DFT results

| compound | symmetry | method | ⟨ε∞⟩ | directionally averaged long-wavelength refractive index |
|---|---|---|---|---|
| FrCs3CuBr3 | Amm2, no. 38 | DFT (r2SCAN) | 2.877 | 1.696 |